DFT results

| Compound | Theory | Remark | Result |
|---|---|---|---|
| CH₂F₂* dissociation to CHF₂* + H* at the (111) surface of rhodium | harmonic transition-state theory on optB88-vdW//rev-vdW-DF2 | the same calculation in rev-vdW-DF2 missed its lab check on barriers | log10(kf/s⁻¹) at 200 °C 5.2; log10(kf/s⁻¹) at 300 °C 6.4; log10(kf/s⁻¹) at 400 °C 7.2; log10(k_rev/s⁻¹) at 300 °C, per site at unit coverages 4.9; log10 of the reactive sticking coefficient at 300 °C -6.1 |
| CH₂C(C)CH₂* dissociation to CH₂C(C)CH* + H* at the (10-11) surface of ruthenium | harmonic transition-state theory on optB88-vdW//rev-vdW-DF2 | the same calculation in rev-vdW-DF2 missed its lab check on barriers | log10(kf/s⁻¹) at 200 °C 7.2; log10(kf/s⁻¹) at 300 °C 8.2; log10(kf/s⁻¹) at 400 °C 8.9; log10(k_rev/s⁻¹) at 300 °C, per site at unit coverages 7.1 |